Computed values

1. Na2 O2 Sn1 [P2_12_12_1]: GGA-PBEsol Debye temperature Θ_D from the average sound velocity 314.3 K